LiAgB$_2$ (P-6m2, hexagonal), under 6 GPa pressure by DFT (PBE) -> calculated E$_g$ 0.0 eV
PbSi$_3$C$_4$ (P3m1, trigonal) by LAK -> volume per atom 12 Å^3/atom
AlH$_3$ (R-3c, rhombohedral), (0001) plane strained biaxially by -0.8% by DFT (PBE) -> electron effective mass m* 0.31 m0
CdZn$_4$S$_4$Te (R3m, rhombohedral) by DFT (PBEsol) -> volume per atom 22 Å^3/atom
TlBiSe2 (R-3m), +1.2% biaxial strain in the (0001) plane by PET-OMAD-S (machine-learned potential) -> elastic strain energy 1.260 meV per atom, avg. in-plane stress (+ = tension) 0.589 GPa
VFeSb (F-43m) by WC -> Hill-averaged Poisson ratio 0.342, longitudinal sound velocity v$_l$ (polycrystalline) 5.696 km/s, aggregate shear-wave velocity V$_S$ 2.793 km/s, Debye characteristic temperature from elastic data 373.0 K
PbSiAs$_2$ (R3m, rhombohedral) by optB86b-vdW -> N(E) within ~0.2 eV of E$_F$ 0.153 states/eV per atom, mean Fermi velocity ⟨v$_F$⟩ 3.733 10⁵ m/s
KScTi$_2$O$_6$ (Amm2, orthorhombic) by DFT (PBEsol) -> calculated E$_g$ (direct) 3.110 eV